DFT results

## Mg2Cr2O7 [P-1]
r²SCAN+U results
elastic stiffness constant C45: -4.5 GPa
elastic stiffness constant C46: -5.8 GPa
elastic stiffness constant C56: 6.8 GPa

## LiCrVO4 [Imma]
r²SCAN+U results
NN V–O separation: 1.88 angstrom
NN Li–O separation: 1.95 angstrom
NN Cr–O separation: 1.98 angstrom

## YFeC2 [Amm2]
r²SCAN results
free-carrier plasma frequency: 0.28 eV
Fermi velocity v_F (rms): 1.38 ×10⁵ m/s
ω_p,min: 0.18 eV
largest principal plasma frequency: 0.32 eV
ρ_0λ along the best axis: 784 ×10⁻¹⁶ Ω m²

## MnSnO4 [I4_1md]
r²SCAN+U results
n(Mn 3d) per atom summed over filled states: 4.7
occupied Mn 3d band center relative to the valence band maximum: -4.20 eV
n(Sn 5s) per atom summed over filled states: 0.6
occupied Sn 5s band center relative to the valence band maximum: -6.85 eV
n(Sn 5p) per atom summed over filled states: 0.8
occupied Sn 5p band center relative to the valence band maximum: -4.38 eV

## Hf2TaPt9 [P4/mmm]
r²SCAN results
unscreened Drude ħω_p: 2.53 eV
minimum unscreened ħω_p over polarizations: 2.02 eV
lowest plasmon energy: 13.59 eV
percentage of solar radiation absorbed by an opaque slab: 47 %
visible transmittance T_vis at a film thickness of 10 nm: 15 %
spectral width of the indefinite-permittivity range: 0.00 eV

## Ni2RuPt [I-4m2]
r²SCAN results
abs(m_spin) on Ru (SOC): 0.47 Bohr magnetons
total spin moment (SOC included): 1.30 μB per formula unit

## CaY2SnO6 [R-3]
r²SCAN results
m_e* (DOS): 0.45 m_0
N_c at room temperature: 7.7e+18 cm^-3
E_CB2 − E_CB1: 1.04 eV
hole mass: 2.1 m_0
density of states effective mass of holes: 4.5 m_0
effective DOS N_v (T = 300 K): 2.4e+20 cm^-3

## Sc11Ir4In9 [Cmmm]
r²SCAN results
enthalpy of formation: -0.8 eV per atom